Simulation summary

NiAgAu (P4/nmm) by DFT (r2SCAN) → reflectance (450 nm) 59 %, reflectance (550 nm) 65 %, reflectance (633 nm) 71 %, reflectance (650 nm) 72 %
Ba2RhPt3Sn4 (P-4m2) by DFT (r2SCAN) → reflectance (450 nm) 46 %, reflectance (550 nm) 55 %, reflectance (633 nm) 61 %, reflectance (650 nm) 62 %
ScIrB4 (Pbam) by DFT (r2SCAN) → reflectance (450 nm) 44 %, reflectance (550 nm) 41 %, reflectance (633 nm) 41 %, reflectance (650 nm) 41 %
YRhGa5 (P4/mmm) by DFT (r2SCAN) → reflectance (450 nm) 56 %, reflectance (550 nm) 58 %, reflectance (633 nm) 58 %, reflectance (650 nm) 57 %
La2Ru3Ge5 (Ibam) by DFT (r2SCAN) → reflectance (450 nm) 42 %, reflectance (550 nm) 45 %, reflectance (633 nm) 47 %, reflectance (650 nm) 48 %
Mg4AgIn3 (P4/mmm) by DFT (r2SCAN) → reflectance (450 nm) 78 %, reflectance (550 nm) 86 %, reflectance (633 nm) 88 %, reflectance (650 nm) 88 %
Sc2HfPd5 (Pbam) by DFT (r2SCAN) → reflectance (450 nm) 41 %, reflectance (550 nm) 51 %, reflectance (633 nm) 48 %, reflectance (650 nm) 49 %
Ti2Ta2C3 (C2/m) by DFT (r2SCAN) → reflectance (450 nm) 46 %, reflectance (550 nm) 49 %, reflectance (633 nm) 50 %, reflectance (650 nm) 50 %